Simulation summary

AlN₂Y (space group P3m1, No. 156) was studied in LAK, where its electron band mass equals 0.35 m0.
Within DFT (PBE), Ge₂Mn₆SmSn₄ (space group P6/mmm, No. 191) is found to have a formation enthalpy of -0.20 eV atom⁻¹.
hexagonal gadolinium oxide (space group P3̄m1, No. 164) ((0001) biaxial strain, ε = -0.5%) was studied in DFT (PBEsol), where its largest local spin magnetic moment μ_spin equals 6.777 μB, its strain energy Es equals 0.695 meV atom⁻¹ and its average of the two in-plane principal stresses (tension taken as positive) equals -1.397 GPa.
ordered CoGe₀.₅Si₀.₅ (space group P4/mmm, No. 123) was studied in DFT (PBEsol), where its formation enthalpy equals -0.34 eV atom⁻¹.